We ran SevenNet-l3i5 (machine-learned potential) on Cr at the Nb position in A15 Nb3Ir (1 in every 24 substituted) and found that its substitution energy is 0.73 eV.

When the (100) surface of V5Mo7 in C2/m (6.5 Å film) is calculated with DFT (r2SCAN), the density of states within about 0.2 eV of the Fermi level is 1.080 states/eV per atom.

When SrMg2Zn2 in No. 139 is calculated with DFT (PBEsol), the volume is 23.4 Å³/atom.

When VNi2Al3 in P4/mmm is calculated with DFT (r2SCAN), the volume is 12.5 Å³/atom.

We ran PET-OMAD-S (machine-learned potential) on a neutral Te-on-S antisite in La8AsTe4S3 in R-3m (32-atom cell, from the pure elements) and found that its formation energy is 1.51 eV.

We ran hybrid DFT (HSE06) on a neutral In vacancy in InGaAl2N4 in Amm2 (32-atom cell) (remark: doubtful) and found that its calculated widest gap near the Fermi level is 0.805 eV.

When a neutral W antisite on the Mo site (site 2 of 2) in WTiMo2S8 in No. 156 (36-atom supercell, referenced to the pure elements) is calculated with DFT (r2SCAN) (remark: doubtful: it includes the strain energy of another functional's geometry), the formation energy is 0.19 eV.

We ran hybrid DFT (HSE06) on a neutral Ru antisite on the Ir site in La2RuIrP2O2 in No. 115 (32-atom supercell, referenced to the pure elements) (remark: doubtful: it includes the strain energy of another functional's geometry) and found that its formation energy is -0.28 eV.

When Bi at the Ga position in corundum-type gallium oxide (1 in every 16 substituted) is calculated with hybrid DFT (HSE06), the calculated widest gap near the Fermi level is 2.962 eV and the calculated gap between filled and empty levels is 2.962 eV. In experiments on undoped Ga2O3 (α, corundum, R-3c), the band gap is 5.1 eV.

We ran DFT (PBEsol) on Se substituting for S (site 4 of 4) in Nb6InS8 in P3 (6.25% Se) and found that its lattice constant a is 9.571 Å, its lattice constant c is 3.344 Å, its mean distance from the doped site to its 4 nearest neighbours is 2.614 Å and its change in volume per atom is 0.611 %.

When Bi substituting for Sn in HfCuSn in I4/mmm (1 in 10) is calculated with r²SCAN+rVV10, the substitution energy is 0.75 eV.

When a sheet of Sn5S2Se8 in C2/m (1 layer) is calculated with BEEF-vdW, the electron affinity is 5.36 eV.

We ran HISS on a neutral Rh antisite on the Ge site (site 1 of 3) in MgLa2Rh3Ge4 in No. 115 (30 atoms/cell) and found that its density of states within about 0.4 eV of the Fermi level is 0.460 states/eV per atom.

We ran EAM (force field) on the Co3Pt4Cu(110) surface in No. 123 (5.7-Å-thick slab) and found that its surface energy is 2.52 J/m2.

When the Hf2NiAsP(10-10) surface in No. 194 (9.8-Å-thick slab) is calculated with DFT (LDA), the work function is 3.90 eV.

We ran DFT (r2SCAN) on Ag at the Ca position in calcium orthostannate in No. 55 (1 in every 8 substituted) and found that its lattice constant a is 5.739 Å, its lattice constant b is 9.802 Å, its lattice constant c is 3.238 Å, its mean distance from the doped site to its 7 nearest neighbours is 2.449 Å and its change in volume per atom is -0.082 %.